Computed values

* bare Ru(0001), surface Ru atom (bonded to 9 Ru, and to Mo of the adsorbate; 0.1 Å above the adsorbate-free surface's top heavy atom; one of 2 alike) beside the adsorbed product of the step MoCl3* → MoCl2* + Cl* (earlier: MoCl5 dissociates at its bond to Cl, then the fragment gives Cl to the face), coverage 0.99 per nm²: r2SCAN ΔSCF on r2SCAN+rVV10 geometries (remark: its lab check passed, but had no case like this; the product may have lower forms) binding energy Eb of the ruthenium 3d5/2 level with respect to the Fermi energy after calibration to one experimental line 279.89 eV, Ru 3d5/2 core-level shift with respect to the substrate line -0.10 eV, initial-state contribution to the Ru 3d5/2 core-level shift relative to the substrate peak -0.21 eV, final-state contribution to the Ru 3d5/2 core-level shift relative to the substrate peak 0.11 eV